DFT results

ordered In₀.₇₅Ga₀.₂₅As₀.₇₅Sb₀.₂₅ (space group P1), neutral Gaᵢ, 32-atom supercell | DFT-HSE06 | calculated largest spacing between adjacent energy levels near the Fermi level: 0.472 eV | calculated highest occupied to lowest unoccupied eigenvalue gap: 0.000 eV